DFT results

- the reactant complex of the gas-phase oxidative addition Rh(C2H4)(acac) + CH3OH → RhH(C2H4)(CH3O)(acac), singlet; acac: acetylacetonate: ωB97X-D3(BJ) entropy at 298 K and 1 bar relative to the separated reactants -163.2 J/(mol K), total Hirshfeld charge on the first reactant's atoms -0.19 e
- amorphous InGaZnO_x (In/Ga/Zn molar ratio 1/3/2), O atom (neighbours Ga at 1.79 Å (which has 4 O), Ga at 1.86 Å (4 O), Ga at 2.02 Å (5 O)), defect-free, quenched sample 6, 1 eV broadening, energy scale calibrated to ZnO's measured peak: r2SCAN with half a core hole (remark: such values missed their lab check; a learned potential made the glass) onset of the O K-edge absorption (where the cross-section reaches 0.25 Mb) 533.18 eV, centroid of the O K-edge absorption (over 528 to 548 eV) 539.30 eV, peak energy of the O K-edge absorption (1st of 2 peaks) 535.4 eV, peak energy of the O K-edge absorption (2nd of 2 peaks) 541.6 eV
- reaction H2O* + O* → 2 OH* on Rh(211) precovered with 7.5 O per nm², 1.07 nm² cell: RPBE//rev-vdW-DF2 (remark: the layer rearranges into a higher form than its reference, and a lower one may exist) activation barrier from the separately adsorbed reactants 0.31 eV, reverse activation barrier from the separately adsorbed products 0.92 eV, energy of the transition state less that on the clean surface, both relative to the gas 1.24 eV
- GaN(10-10) (one NH2 per top Ga, one H per top N) after HF adsorption of 1.0 nm⁻², removal of one surface atom as NH3(g), 0.99 nm² cell: HSE06//r2SCAN+rVV10 (remark: not checked against measurements; an upper bound) removal energy (at the easiest site found, with any ligands taken from the surface) 0.21 eV
- interstitial H in amorphous In-Sn-Zn oxide (In:Sn:Zn = 3:1:2): HISS (remark: a learned potential made the glass; the activation energy is too high, to judge by measurements on In-Ga-Zn oxides) standard deviation over samples of the long-range migration barrier from the deepest site (charge +1) 0.11 eV
- hydroxylated rutile SnO2(110) with 4.7 terminal OH and 4.7 bridging OH per nm², reaction O-SnCl3* + H2O → O-SnCl2(OH)* + HCl (co-reactant's ligand exchange; following O-H* + SnCl4 → O-SnCl3* + HCl; the grafted Sn is bonded to one O and one OH of the surface), 1.29 nm² cell: r2SCAN+rVV10 (remark: sensitive to the slab's thickness) length of the new Sn-O bond in the product 1.96 Å
- Ca_Mo in free-standing monolayer 2H-MoS2: HSE (remark: a lower bound, as the guest's own compounds aren't counted; not checked against measurements) formation energy when neutral (Mo-rich, with Ca from fcc Ca) 3.78 eV, formation energy when neutral (S-rich, with Ca from fcc Ca) 0.85 eV
- the aqueous cleavage of the Si-O bond of Si-OH at a corner of the cube Si8O12, whose other corners bear H (a cluster model of SiO2) by H3PO4, 3 further explicit waters, etchant at 1 mol/L, associative path: PBE0-D3(BJ)/SMD//B3LYP-D4 (remark: this method missed its lab check) Gibbs energy of the reactant complex relative to the separated reactants (25 °C) 10.3 kJ/mol, Gibbs energy of the first transition state relative to the separated reactants (Si-O forms, 25 °C) 61.0 kJ/mol, Gibbs energy of the first intermediate relative to the separated reactants (adduct, 25 °C) 53.9 kJ/mol, Gibbs energy of the second intermediate relative to the separated reactants (adduct, 25 °C) 68.2 kJ/mol, Gibbs energy of the third transition state relative to the separated reactants (Si-O breaks, 25 °C) 72.0 kJ/mol, Gibbs energy of the product complex relative to the separated reactants (25 °C) 8.3 kJ/mol
- Ni(iPr-dad)2 adsorbed on Al/Ni-terminated NiAl(110) precovered with 21.9 Ni per nm², 1.64 nm² cell, iPr-dad: 1,4-diisopropyl-1,4-diazabutadiene: RPBE//rev-vdW-DF2 (remark: the same calculation in rev-vdW-DF2 missed its lab check on clean surfaces; it binds differently on the clean surface) change in adsorption energy from the clean surface (positive if weaker) 0.33 eV
- H_Ir in Ir(100) (site depth 1.8 Å), H sits at the side of the vacancy, whose formation is included: BEEF-vdW on rescaled rev-vdW-DF2 geometries (remark: the same calculation in rev-vdW-DF2 missed its lab check on pure metals; the real surface reconstructs, unlike this one; metastable, as the impurity lies lower away from the site) substitution energy (H taken from gaseous ½ H2, Ir returned to solid Ir) 1.94 eV, segregation energy (from the like site 3.8 Å deep, negative if this site is favored) -0.26 eV
- alpha-Al2O3 (R-3c), Hf on Al's site next to a vacancy of O, in its lowest form at each charge: HSE (remark: the supercell may bias an open shell's anisotropy; not checked against measurements) change in formation energy at a hydrostatic volume change of -1.5% (charge 0) 184 meV, change in formation energy at a hydrostatic volume change of +1.5% (charge 0) -185 meV, change in formation energy at -2% biaxial strain in the (001) plane (charge 0) 378 meV, change in formation energy at +2% biaxial strain in the (001) plane (charge 0) -425 meV, change in formation energy at -1% strain under uniaxial stress along [100] in the most favourable orientation (charge 0) 33 meV, change in formation energy at +1% strain under uniaxial stress along [100] in the most favourable orientation (charge 0) -95 meV
- reaction SiH2I2* → SiH2I* + I* on Ni/Si-terminated NiSi(111) precovered with 1.9 (EtCp) per nm², 1.54 nm² cell: harmonic transition-state theory on optB88-vdW//rev-vdW-DF2 (remark: the same calculation in rev-vdW-DF2 missed its lab check on clean surfaces' barriers) log10 of the forward rate constant in s⁻¹ (200 °C) 12.2, log10 of the forward rate constant in s⁻¹ (300 °C) 12.2, log10 of the forward rate constant in s⁻¹ (400 °C) 12.2, log10 of the backward rate constant in s⁻¹ (300 °C, per site at unit coverages) -0.9, log10 of the reaction probability per collision from the gas (300 °C, if the layer doesn't block it) 0.0
- α-quartz SiO2 (P3221), N on O's site next to interstitial F, net spin 1 μB at charge +1 and 0 μB at charge 0: HSE transition level above valence band (+1/0) 1.70 eV, transition level below conduction band (+1/0) 6.12 eV
- missing oxygen atom in amorphous In-Ga-Zn oxide with In, Ga and Zn in the atomic ratio 3:1:2, 168-atom sample no. 5: HISS + transition-state theory with r2SCAN prefactors (remark: a learned potential made the glass; not checked against measurements) log10 of the diffusivity's Arrhenius prefactor in cm²/s (charge +2, 100 to 400 °C) -1.0
- H-covered In0.5Ga0.5P(001)-2×2, band of the antisymmetric C-H stretch of CH3 bonded to Zn (2 modes per cell) at the reacting site after the step Zn(CH3)2(g) + H* → ZnCH3* + CH4(g) (at a surface P atom; with one H on each dimer), 1.3 nm² cell: GGA-PBEsol (remark: not checked against measurements; the product may have lower forms; rough, from few k-points) infrared intensity (per cell, summed over both in-plane directions) 8.4 km/mol
- a-InGaO (In:Ga = 1:1), Ga atom (bonded to 5 O at 1.83 to 2.10 Å), defect-free, quenched sample 6: r2SCAN with semicore states (remark: such values missed their lab check; a learned potential made the glass; the sign means little, as η is near 1) quadrupole coupling C_Q of ⁷¹Ga 25.4 MHz
- silicon dangling bond with two Si neighbors and one O neighbor, near the interface between Si(001) and HfO2, 0.6 Å into the Si from interface 2, the lower (001) face of Si against HfO2, total charge 0, reaction: among the atoms of Si-F + H2O, a step that breaks Si-F, Hf-O, O-Hf, Hf-O and O-H and forms Si-O, O-Hf, O-H, Hf-F and Hf-O: r2SCAN+rVV10 (remark: one path at one site in one model; a more direct path may be much lower; an end point may not be fully relaxed; the products have a lower arrangement; not checked against measurements) reverse barrier 0.42 eV
- fifth transition state in the aqueous cleavage of the Si-N bond of Si(NHSiH3)(NH2)2-NHSiH3 (a cluster model of silicon nitride) by HF2⁻ with NH4⁺, 3 further explicit waters, etchant at 1 mol/L, its parts already together, associative path; at this point: H transfer: B3LYP-D4/C-PCM Si-N distance (bond to the leaving group) 1.971 Å, magnitude of the imaginary frequency 1012 cm-1
- interstitial H close to the interface of HfO2 on the In-terminated (001) surface of InP, 4.5 Å into the InP from interface 2, the lower cation-terminated (001) face of InP against HfO2, bonded to 1 H at charge +1, bonded to 1 In at charge -1, Fermi level at the VBM of InP, against H2 molecules: HISS (remark: one site in one model; not checked against measurements) formation energy (charge 0) 1.51 eV
- SiF2I2(ads) → SiFI2(ads) + F(ads) on tetragonal MoSi2(110) (Mo/Si termination): RPBE//rev-vdW-DF2 (remark: the barrier may be too low, as DFT didn't follow the whole path) activation barrier from the adsorbed reactant 0.71 eV, energy of the transition state relative to the gas-phase reactant -0.04 eV
- amorphous-phase HfF4, reaction HfH3* + F* + H2(g) → HfH4* + HF(g) at a top Hf atom (originally bonded to 6 F), 1.39 nm² cell: ωB97M-V//r2SCAN+rVV10 (remark: not checked against measurements; includes a rearrangement of the surface; one site of one small amorphous model) reaction energy of the ligand's uptake 2.09 eV
- amorphous phase of ZrSiO4, reaction Si-O + NH3 → Si-NH2 + H-O of one molecule with one Si-O bond, at one 1.64 Å bond picked as typical, with the attacked Si bonded to 4 O, and the leaving O to 1 Si and 2 Zr at angles of 113° and 132° to the bond: PBE0-D3(BJ) on r2SCAN+rVV10 geometries (remark: barely checked against measurements; a learned potential made the glass; other bonds change too; probably about 0.2 eV too low, to judge by coupled cluster on molecules; the search is unsure in glasses with a metal; includes the molecule's move from another atom, where it may react more easily) activation barrier (from the molecule's lowest state beside the bond) 3.13 eV
- otherwise H-passivated Si(001)-2×1 surface with rebonded SB steps, reaction B2H6(g) → BH3* + BH3(g) (dissociative adsorption) at two neighbouring rebonded atoms at a step's foot (bare Si and bare Si), 4.73 nm² cell: HSE06-D3(BJ)//r2SCAN+rVV10 (remark: not checked against measurements) adsorption energy before reaction (negative if bound) -0.29 eV
- freestanding (010)-oriented HfO2 thin film 6 cation layers thick, cut from the ferroelectric orthorhombic Pca2_1 phase, polar axis c, with 2 NH3 taken up on each face per 26 Å² cell: one-shot HSE06 on r2SCAN+rVV10 orbitals and geometries (remark: not checked against measurements; the bare film is only metastable) energy change from the bare film (per NH3 taken up, negative if favorable) -1.080 eV
- reaction Cu(hfac)(cod)(g) + [Al(N(CH3)2)3]2(g) → CuAl(s) + Al(N(CH3)2)2(hfac)(g) + cod(g) + 4 CH3NCH2(g) + 2 H2(g), cod: 1,5-cyclooctadiene, hfac: hexafluoroacetylacetonate: rev-vdW-DF2 (remark: this method missed its lab check, putting depositions too far uphill) electronic reaction energy 5.38 eV, reaction free energy with each gas at 1 bar (200 °C) 0.00 eV, reaction free energy with each gas at 1 bar (300 °C) -0.96 eV, reaction free energy with each gas at 1 bar (400 °C) -1.91 eV
- hexagonal Ti (titanium) (P6_3/mmc), unsupported nanowire of diameter 0.78 nm with its axis along [10-10], made, 14 atoms per repeat: PBEsol on rescaled r2SCAN geometries (remark: partly reconstructed from the ideal cut; a lower magnetic state may have been missed; functionals differ widely on its moments) largest atomic magnetic moment 0.18 μB, lowest atomic magnetic moment (negative if opposed to the largest) 0.01 μB, net sum of the atomic magnetic moments (per 14-atom cell) 2.06 μB
- the reaction Al(hfac)Cl* → Al(hfac)* + Cl* on Al/Cu-terminated θ-CuAl2(101), hfac: hexafluoroacetylacetonate: harmonic transition-state theory on optB88-vdW//rev-vdW-DF2 (remark: the same calculation in rev-vdW-DF2 missed its lab check on barriers) log10 of the forward rate constant in s⁻¹ (200 °C) 6.5, log10 of the forward rate constant in s⁻¹ (300 °C) 7.6, log10 of the forward rate constant in s⁻¹ (400 °C) 8.4, log10 of the backward rate constant in s⁻¹ (300 °C, per site at unit coverages) 11.6
- a-InZnO (In:Zn = 1:3), O atom (of a hydroxyl; neighbours Zn at 1.94 Å (which has 4 O), In at 2.07 Å (6 O); H at 1.001 Å; 1.0 Å from the defect) at interstitial H (charge +1; as a hydroxyl; nearest metals Zn at 2.4 Å, Zn at 2.5 Å, In at 2.6 Å, In at 2.9 Å and Zn at 2.9 Å), 1 eV broadening, energy scale calibrated to ZnO's measured peak: r2SCAN with a full core hole (remark: such values missed their lab check; a learned potential made the glass; includes a lasting rearrangement of the glass) onset of the O K-edge absorption (where the cross-section reaches 0.25 Mb) 533.20 eV, centroid of the O K-edge absorption (over 528 to 548 eV) 539.61 eV, peak energy of the O K-edge absorption (1st of 2 peaks) 536.9 eV, peak energy of the O K-edge absorption (2nd of 2 peaks) 538.9 eV
- amorphous phase of TiO2, one triplet O2 molecule, at one cell's bottleneck, in a ring of 5 Ti and 5 O atoms, centred 1.63 Å from the nearest atom of the undisturbed glass, closest contact O to O 2.26 Å: PBE0-D3(BJ) on r2SCAN+rVV10 geometries (remark: not checked against measurements; a learned potential made the glass; bonds of the glass change; the search can miss sites where the gas takes an electron or reacts) barrier to permeation (highest point of the easiest path through the glass, relative to the free gas) 3.03 eV, barrier to diffusion (highest point of the easiest path through the glass, relative to the lowest site) 2.82 eV
- trigonal Al3Ni2 (P-3m1), unsupported 0.8-nm-thick nanosheet with (11-20) faces, made, 4 atomic layers: RPBE on rescaled r2SCAN geometries (remark: not checked against measurements) excess energy over the bulk crystal (0 K) 0.330 eV/atom, excess energy per nominal surface area (0 K) 1.51 J/m²
- Si-Ge oxidation reaction of Si(OH)F2-GeH3 (a molecular model of SiGe) with aqueous peroxyacetic acid, 3 further explicit waters, etchant at 1 mol/L, multistep oxidation: ωB97M-V/SMD//B3LYP-D4 (remark: this method missed its lab check) Gibbs energy of the reactant complex relative to the separated reactants (25 °C) 21.5 kJ/mol, Gibbs energy of the first transition state relative to the separated reactants (Si-O forms and H transfer, 25 °C) 48.8 kJ/mol, Gibbs energy of the intermediate relative to the separated reactants (adduct, 25 °C) 31.4 kJ/mol, Gibbs energy of the second transition state relative to the separated reactants (Ge-O forms, Si-Ge breaks and O-O breaks, 25 °C) 63.0 kJ/mol, Gibbs energy of the product complex relative to the separated reactants (25 °C) -460.8 kJ/mol
- hexacoordinate site on the (100) face of ScF3, top Sc atom (originally bonded to 6 F) carrying 2 NH3, 1.62 nm² cell: r2SCAN+rVV10 (remark: a state may be metastable) Bader charge of the Sc atom 2.23 e, total Bader charge of the ligands 0.19 e, outward displacement of the Sc atom -0.23 Å, length of the Sc atom's shortest bond to the surface 1.99 Å, number of the Sc atom's remaining bonds to the surface 5